Calculated properties

Crystal & Symmetry & System & Theory & Remark & Result \\
\hline
Sn3As2S6 & P-3 & (10-11) surface, 4.4 Å film & GGA-PBEsol & - & VBM depth below vacuum 4.48 eV \\
Sc$_{4}$GeC$_{2}$Bi & P-6m2 & V$_{Sc}^{×}$ (site 2 of 2), relative to the pure elements, supercell of 32 atoms & r²SCAN & - & energy of formation 5.42 eV \\
MgRh3In2 & P-3m1 & Pb substituting for In, 1 in 12 & BLYP & - & near-Fermi-level density of states (DOS, window half-width ≈ 0.4 eV) 0.282 states/eV per atom \\
CaZnGe(10-10) surface & P-62m & 11.9 Å slab & HISS & doubtful & work function 2.77 eV \\